First-principles data

At the HSE level, NaGaO₂ (Pna2₁, no. 33) shows a ΔHf of -1.94 eV per atom.
Measurements on SnS (orthorhombic, Pnma) find a hole mass of 0.95 m_e (density-of-states). According to r2SCAN, averaged at 300 K, SnS (P2₁3, no. 198) has an average hole effective mass of 0.89 mₑ.
At the HSE level, ZnInPS (Pmn2₁, no. 31) shows a ΔHf of -0.61 eV per atom.
At the r²SCAN level, La3CuCl3 (Pm-3m) shows a mass density of 4.71 g/cm3, an energy above the lowest-energy combination of other phases of 10 meV per atom, a cohesive energy of the solid of 4.46 eV per atom and an electronic density of states at the Fermi level N(EF) of 0.92 per eV per atom.
At the DD-RSH-CAM with spin-orbit coupling level, CaSnN₂ (R3̄m, no. 166) shows a computed DD-RSH-CAM Eg(min. direct) − Eg(fundamental) of 0.09 eV.
According to PBEsol, harmonic, ZrN2 (I4/mcm) has a minimum PBEsol ω_opt at Γ (< 0 if imaginary) of 257 cm⁻¹, a highest Γ-point phonon frequency without LO-TO splitting (PBEsol) of 923 cm⁻¹, a minimum phonon wavenumber over wave vectors that double the unit cell (DFT-PBEsol, negative when imaginary) of 150 cm⁻¹, a GGA-PBEsol frequency of the leading phonon instability (negative, 0 if absent) of 0 cm⁻¹, an upper edge of the PBEsol phonon spectrum of 923 cm⁻¹ and an average phonon frequency (PBEsol) of 450 cm⁻¹.
According to HSE, NaCaNbS₄ (Pnma, no. 62) has a computed smallest direct gap of 3.25 eV.
At the optB86b-vdW level, BiTeI (P3̄m1, no. 164) shows a magnetic moment per atom of 0.00 μ_B/atom.
At the r²SCAN level, stannite-type CuMn2InSe4 (I-42m) shows an effective mass of electrons of 0.26 mₑ.
At the HSE level, K₄LiTa₃O₁₀ (P6₃mc, no. 186) shows a computed energy gap of 4.01 eV.
At the HSE level, SnGeTeI₂ (P3m1, no. 156) shows a computed smallest direct gap of 1.33 eV.
At the HSE level, Cs₃LuF₆ (Fm3̄m, no. 225) shows a computed smallest direct gap of 7.68 eV.
In experiments on ZnCl2 (phase not stated), the formation enthalpy is -420 kJ/mol. At the r2SCAN+rVV10 level, ZnCl₂ (P3₁21, no. 152) shows a ΔHf of -1.40 eV per atom.
According to HSE, Rb₂NbOCl₅ (I4mm, no. 107) has a computed smallest direct gap of 3.31 eV.
At the r2SCAN+rVV10 level, Li₂F (R3̄m, no. 166) shows a ΔHf of -2.01 eV per atom.
According to r²SCAN, Nb2FeH2 (I4/mmm) has a maximum atomic magnetic moment μ_max of 2.21 μ_B, a magnetization of 0.00 T, an abs((N_↑ − N_↓)/(N_↑ + N_↓)) at EF of 0.0 % and a lowest energy among non-FM spin configurations, referenced to FM of -5 meV per magnetic atom.
At the r²SCAN level, MgHfH₄ (R3̄m, no. 166) shows a minimum plasma energy ħω_p over all directions of 1.39 eV, an intraband plasma frequency maximised over crystal directions of 5.38 eV, an rms electron velocity at the Fermi level of 7.58 10⁵ m/s, a ρλ product of 18.8 10⁻¹⁶ Ω m², a best-axis resistivity scaling figure of merit ρ0 × λ of 12.9 10⁻¹⁶ Ω m² and a resistivity times electron mean free path along the axis where the product is largest of 199.7 10⁻¹⁶ Ω m².
According to Boltzmann equation in PET-OMAD (on a structure that the potential relaxed and DFT didn't), PtSnS (Pca2₁, no. 29) (temperature: 300) has a MLIP-BTE ⟨κ_lat⟩ at 300 K of 15.20 W/mK, a κL along the highest-κL direction (BTE, MLIP, 300 K) of 16.20 W/mK, a min. principal κL (300 K, BTE, MLIP) of 13.7 W/mK, an anisotropy factor κ_lat(max)/κ_lat(min) at T = 300 K from the BTE with MLIP force constants of 1.18, an average isotopically pure lattice thermal conductivity at 300 K (BTE, machine-learning potential) of 15.90 W/mK and an average phonon broadening relative to mode frequency at 300 K from the BTE with a machine-learning force field of 0.3 %.
At the DD-RSH-CAM with spin-orbit coupling level, CaInBr₃ (Cmcm, no. 63) shows a computed energy gap of 4.55 eV.
At the r2SCAN, from the optical spectrum level, YRh₄Al₆ (P6̄m2, no. 187) shows a ħω_p (Drude) of 4.24 eV.
According to HSE, AlSi7O5N7 (P1) has a computed smallest direct gap of 6.15 eV.
According to r2SCAN+rVV10, Tl₂ZrF₆ (P3̄m1, no. 164) has a highest Γ-point phonon frequency without LO–TO splitting of 574 cm⁻¹, a phonon frequency ω of the strongest Raman-active mode with 120 < ω < 400 cm⁻¹ of 201 cm⁻¹, a dS/dΩ of the strongest Raman line within 120–400 cm⁻¹ of 55.7 10⁻⁹ per cm and steradian, a total Raman scattering efficiency in the 120–400 cm⁻¹ range (excluding LO modes) of 64.4 10⁻⁹ per cm and steradian and a peak area of the strongest Raman mode in the 120–400 cm⁻¹ region normalized to the area of the entire spectrum of 39 %.
According to r2SCAN+rVV10, LiAgTe (P4/nmm, no. 129) has a ΔHf of -0.59 eV per atom.
According to r²SCAN, AgScS₂ (P3₁21, no. 152) (ISPIN = 1) has a ΔHf of -1.43 eV per atom.